Computed values

* antiferrodistortive SrTiO₃: PBEsol unit cell dimension a 5.496 Å, lattice constant c 7.816 Å, ρ 5.162 g/cm^3, average distance from each atom to its closest neighbor 2.088 Å, minimum first-shell coordination distance d_min of O 1.951 Å, first-shell O bond distance (max.) 1.954 Å [measured: a = 5.51, c = 7.798 Å (tetragonal, below 105 K); SrTiO3 (Pm-3m): density = 5.11 g/cm³ (theoretical full density)]
* Cu₂MnPbTe₄ (space group I4̄2m), at 4 GPa: PBE mean density of states in a window of roughly ±0.2 eV centred on EF 0.362 states/eV per atom, DOS spin polarization near EF 39.94 %, maximum site-projected spin moment 3.482 μB
* MnFeNi (space group P3m1): MEAM (force field) (remark: without LO-TO splitting) highest Γ-point phonon frequency 232 cm⁻¹
* chalcopyrite BeSiN2 (space group I-42d), -1.2% uniaxial strain along [001]: PBE unit cell dimension a 4.089 Å, lattice constant c 8.069 Å, ρ 3.205 g/cm^3, average distance from each atom to its closest neighbor 1.758 Å, minimum first-shell coordination distance d_min of Be 1.774 Å, first-shell Be bond distance (max.) 1.774 Å [measured: unstrained BeSiN2 (wurtzite, P63mc): density = 3.24 g/cm³ (calculated from lattice parameters, X-ray)]
* PtCu5Al2 (space group R-3m): PBE mean atomic volume 13 Å^3/atom
* SnO, two-dimensional structure, +4% uniaxial strain in its plane, at right angles to a shortest lattice vector: rSCAN (remark: doubtful: it relaxed to a cell whose proportions differ from the given one's by over 8%) conduction-band effective mass 0.54 m0
* rock-salt CsCl: LDA conduction-band effective mass 0.38 m0
* SrPbTi2O6 (space group Fm-3m), +1% biaxial strain in the (001) plane: PBEsol E_strain 2.415 meV atom⁻¹, direction-averaged in-plane stress σip (positive for tension) 3.503 GPa